Simulation summary

PtLa (space group Cmcm, No. 63), (111) face by r2SCAN -> E_vac − EF 2.9 eV
beryllium-doped BAs with a dopant concentration of 10^19.78 cm⁻³, annealed at 700 °C after growth at 900 °C, an anion share of 0.5 and a hydrogen partial pressure of 10^−1 bar by r2SCAN -> log₁₀ of the hole density in cm⁻³ 19.78, log10 of the solubility limit in cm⁻³ 19.52, dopant supersaturation 0.126 eV
IrBa2 (space group P42/mnm, No. 136), (100) face by PBE -> E_vac − EF 1.9 eV
NbOCl2 (space group C2/m, No. 12) by DD-r2SCANH with spin-orbit coupling -> computed bandgap 2.2 eV
AlLa3SrTe3 (space group Pm-3m, No. 221) by r2SCAN+rVV10 -> net magnetization 0.0 μB/atom
hcp Cd (space group P63/mmc, No. 194) by r2SCAN -> net magnetization 0.0 μB/atom
Mg2Ca3Sb2Te2 (space group C2/c, No. 15) by r2SCAN -> formation enthalpy -1.2 eV/atom
Ir3PaB2 (space group P6/mmm, No. 191) by PBEsol, harmonic -> lowest Γ-point optical phonon frequency (PBEsol, negative if imaginary) 79 1/cm, PBEsol wavenumber of the highest mode at q = 0 with no LO-TO correction 659 1/cm, lowest phonon frequency at cell-doubling q-points (PBEsol, negative if imaginary) -80 1/cm, GGA-PBEsol frequency of the leading phonon instability (negative, 0 if absent) -80 1/cm, ω_max (PBEsol phonons) 751 1/cm
AcOF (space group R-3m, No. 166) by r2SCAN+rVV10 -> V/N 18 Å³ per atom
Sn2Ni2Nd (space group P4/nmm, No. 129), (100) face by learned potential, on a structure that it relaxed and DFT didn't -> H adsorption energy from a machine-learned potential (structure relaxed with the same potential) -0.70 eV, ΔE_ads of CH3 (ML potential for both geometry optimisation and energy) 0.19 eV, MLP-predicted Ead of H minus that of CH3 on the MLP-relaxed structure -0.90 eV
1.7 µm In4AsP3 film with a doping density of 1 × 10^15 cm^-3 by PBE phonon scattering with HSE06-matched bands in an energy-diffusion equation -> electron drift velocity at breakdown 0.525 10⁷ cm/s
PdLaP (space group P63/mmc, No. 194) by r2SCAN -> volumetric mass density 7.24 g cm⁻³, formation energy with respect to competing phases -84 meV/atom, crystal binding energy relative to isolated atoms 5.25 eV/atom, N(EF) 0.16 per eV per atom
GaBe4AsTe4 (space group Imm2, No. 44) by r2SCAN+rVV10 -> volumetric mass density 5.12 g cm⁻³, crystal binding energy relative to isolated atoms 3.61 eV/atom
LiCs4SiO4 (space group P-1, No. 2) by PBE -> V/N 41 Å³ per atom
Th2LiTe3 (space group R-3m, No. 166) by r2SCAN+rVV10 -> volumetric mass density 7.82 g cm⁻³, crystal binding energy relative to isolated atoms 4.91 eV/atom, N(EF) 0.384 per eV per atom
Os2Zr (space group Fd-3m, No. 227), spin-unpolarized by r2SCAN -> volumetric mass density 15.57 g cm⁻³, crystal binding energy relative to isolated atoms 7.68 eV/atom, N(EF) 0.937 per eV per atom
CrAgCsO5 (space group P21/m, No. 11) by r2SCAN+U -> net magnetization 0.0 μB/atom
ThLi2Te3 (space group C2/m, No. 12) by HSE06 -> computed bandgap 2.3 eV
BaBr2O3 (space group R3m, No. 160) by evGW0 from r2SCAN -> lowest direct quasiparticle bandgap at the evGW₀ level 6.80 eV
elpasolite GaKCs2F6 by r2SCAN -> V/N 18 Å³ per atom
Br|Ge1Si1|CN at −1.5% strain with 24×10¹² electrons per cm² by r2SCAN -> band gap change due to the Stark effect 68 meV, gate voltage Vg 1.73 V, capacitive equivalent oxide thickness (CET) 1.42 nm
Sn impurity in Cu at 370 °C and −1.5 GPa by PBEsol energies in the five-frequency model (remark: positive pressure is hydrostatic tension) -> Ea for solute diffusion 1.87 eV
AuNb5Sb2 (space group P-4m2, No. 115) by PBEsol -> formation enthalpy -0.1 eV/atom
VP2 (space group C2/m, No. 12) by r2SCAN -> formation enthalpy -0.7 eV/atom